Calculations on orthorhombic Co2IrGeSi2 (Amm2) with DFT-LDA (remark: doubtful: it includes the strain energy of another functional's geometry) yield an energy of formation of -0.34 eV/atom.
Calculations on ZrFe6P4 (P-6m2) with DFT (PBEsol) yield an energy of formation of -0.88 eV/atom.
With PET-OMat-S (machine-learned potential), we obtain for tetragonal RuAg2Co2 (I4mm) an energy of formation of 0.29 eV/atom.
With DFT (PBEsol), we obtain for orthorhombic ordered PbSnSe0.5S1.5 (Cmmm) an energy of formation of -0.50 eV/atom.
With HSE06 hybrid DFT, we obtain for tetragonal ZrK2I4Br2 (I4/m) an energy of formation of -1.54 eV/atom.
Calculations on hexagonal GaCuSr (P63/mmc) with PET-OMAD-S (machine-learned potential) yield an energy of formation of -0.26 eV/atom.
With r2SCAN+rVV10, we obtain for triclinic C26H10N4Se4 (P-1) an energy of formation of 0.21 eV/atom.
Calculations on tetragonal NiCoZr4 (I422) with optB88-vdW yield an energy of formation of -0.33 eV/atom.
Calculations on trigonal ZnWV (P3m1) with r2SCAN meta-GGA yield an energy of formation of 0.14 eV/atom.
Calculations on rhombohedral TaNb3C3 (R3m) with WC (remark: doubtful: it includes the strain energy of another functional's geometry) yield an energy of formation of -0.65 eV/atom.
Calculations on tetragonal CdNiCu4 (P4/mmm) with MACE-MPA-0 (machine-learned potential) (remark: doubtful: it relaxed to a cell whose proportions differ from the given one's by over 8%) yield an energy of formation of 0.05 eV/atom.
Calculations on monoclinic SnZnPb2Se2S2 (Pm) with HSE06 hybrid DFT (remark: doubtful: it includes the strain energy of another functional's geometry) yield an energy of formation of -0.49 eV/atom.
With MS2, we obtain for monoclinic PtCaP6 (C2/m) (remark: doubtful: it includes the strain energy of another functional's geometry) an energy of formation of -0.43 eV/atom.
Calculations on V3Zn2 (I4/mmm) with r2SCAN meta-GGA yield an energy of formation of -0.05 eV/atom.
With PBEsol+D3(BJ), we obtain for orthorhombic ordered CdS0.75Se0.25 (Pmc21) (remark: doubtful: it includes the strain energy of another functional's geometry) an energy of formation of -0.62 eV/atom.
Calculations on tetragonal Au9CrSc2 (P4/mmm) with vdW-DF2 (remark: doubtful: it includes the strain energy of another functional's geometry) yield an energy of formation of -0.20 eV/atom.
With MACE-MPA-0 (machine-learned potential), we obtain for hexagonal AuTi4AsC2 (P-6m2) an energy of formation of -0.80 eV/atom.
With DFT (PBEsol), we obtain for trigonal TlAg2KSe2 (P-3m1) an energy of formation of -0.44 eV/atom.
Calculations on HgAt2 (I-42d) with DFT-LDA yield an energy of formation of -0.36 eV/atom.
With DFT (PBEsol), we obtain for monoclinic ordered Ga0.5Al0.5P (Cm) an energy of formation of -0.48 eV/atom.
Calculations on trigonal Ni5Ir2Fe3 (P3m1) with MACE-MPA-0 (machine-learned potential) yield an energy of formation of 0.06 eV/atom.
With DFT (PBEsol), we obtain for tetragonal SnCdBeO4 (P-42c) an energy of formation of -1.71 eV/atom.
Calculations on hexagonal PbIr (P63/mmc) with r2SCAN meta-GGA yield an energy of formation of 0.18 eV/atom.
With rMS-RPBEl, we obtain for ZnPb3S3Se (R3m) (remark: doubtful: it includes the strain energy of another functional's geometry) an energy of formation of -0.35 eV/atom.